Task: estimate the HSE06 result for neutral Cd(Te) (next to 4 Cd) in rhombohedral ordered Cd0.625Zn0.375Se0.75Te0.25 (No. 160) (periodic cell with 48 atoms).
Answer: average nearest-neighbor outward relaxation at the defect site -0.018 angstrom and largest displacement magnitude among host-lattice atoms 0.710 angstrom

Q: What does r²SCAN give for neutral Va(Nb) in cubic NiNb3 (No. 223) (periodic cell with 32 atoms)?
A: The average nearest-neighbor outward relaxation at the defect site is -0.013 angstrom and the largest displacement magnitude among host-lattice atoms is 0.150 angstrom.

Q: What does r²SCAN give for a neutral In vacancy (4-fold site) in In3Ga3S8 (Imm2) (28-atom cell)?
A: The average nearest-neighbor outward relaxation at the defect site is -0.049 angstrom and the largest displacement magnitude among host-lattice atoms is 0.243 angstrom.

Task: estimate the PBEsol result for neutral Va(Ag) (site 4 of 7) in orthorhombic AlAg14Mg (No. 38) (periodic cell with 32 atoms).
Answer: average nearest-neighbor outward relaxation at the defect site -0.033 angstrom and largest displacement magnitude among host-lattice atoms 0.070 angstrom

Task: estimate the r2SCAN+D3(BJ) result for neutral Va(S) (site 8 of 9) in trigonal ordered Hf0.8Zr0.2S1.8Te0.2 (No. 156) (periodic cell with 45 atoms).
Answer: average nearest-neighbor outward relaxation at the defect site 0.331 angstrom and largest displacement magnitude among host-lattice atoms 0.349 angstrom

Task: estimate the PBEsol result for neutral N(C) in rhombohedral CrTi3CN3 (No. 160) (periodic cell with 32 atoms).
Answer: average nearest-neighbor outward relaxation at the defect site 0.001 angstrom and largest displacement magnitude among host-lattice atoms 0.017 angstrom

Q: What does PBEsol give for neutral Va(Se) in monoclinic PdTeSe (No. 11) (periodic cell with 48 atoms)?
A: The average nearest-neighbor outward relaxation at the defect site is 0.030 angstrom and the largest displacement magnitude among host-lattice atoms is 0.117 angstrom.

Q: What does HSE06 give for neutral Te(Zn) (site 7 of 7) in rhombohedral Zn7S2Te5 (No. 160) (periodic cell with 42 atoms)?
A: The average nearest-neighbor outward relaxation at the defect site is 0.319 angstrom and the largest displacement magnitude among host-lattice atoms is 0.431 angstrom.